compound & case & theory & r_H–H (bond being broken) [Å] & Mayer bond order for the hydrogen–hydrogen bond being cleaved & W-H distance (forming bond) [Å] & Mayer bond order between the bond-forming W and H atoms & H-N distance (forming bond) [Å] & Mayer bond order between the bond-forming H and N atoms \\
\hline
transition state of the gas-phase addition W((CH3)3CN)2(N(CH3)2)2 + H2 → WH((CH3)3CNH)((CH3)3CN)(N(CH3)2)2 & on the singlet potential energy surface & ωB97X-D3(BJ) & 1.07 & 0.39 & 1.96 & 0.54 & 1.35 & 0.31 \\